Simulation summary

## a free-standing (001) film of 6 cation layers cut from polar orthorhombic (Pca21) HfO2, polar axis c, with 1 × (OH⁻ added on the positive face and H⁺ added on the negative face) per 26 Å² cell
HSE06 on r2SCAN+rVV10 geometries results
remark: not checked against measurements; sensitive to the arrangement of H
E_vac(P+ face) − E_vac(P− face): 0.17 eV